Computed values

| Crystal | System | Method | Remark | Result |
|---|---|---|---|---|
| a-HfO2 (6.7 OH/nm²) after dissociative adsorption of WCl5 into WCl4* and Cl* | reaction WCl4* + H2 → WHCl3* + HCl, 1.19 nm² cell, gas at 10 Pa | transition-state theory on r²SCAN+rVV10 | not checked against measurements; one patch of a glass that a learned potential made | common logarithm of the net per-site reaction rate in s⁻¹ at 150 °C, competition from other reactions ignored -11.7; common logarithm of the net per-site reaction rate in s⁻¹ at 250 °C, competition from other reactions ignored -8.9; common logarithm of the net per-site reaction rate in s⁻¹ at 350 °C, competition from other reactions ignored -7.0; common logarithm of the net per-site reaction rate in s⁻¹ at 450 °C, competition from other reactions ignored -5.7 |
| SiO2(101) (α-cristobalite, NH2 coverage 4.9 nm⁻²) | Mo(CO)6 adsorbed, 1.63 nm² cell, gas at 10 Pa | transition-state theory on rev-vdW-DF2//r²SCAN+rVV10 | not checked against measurements; the slab has a lower form; the surface is metastable, as it has a lower form | common logarithm of the fraction of sites occupied by the intact molecule at equilibrium at 250 °C, disregarding reactions -9.9 |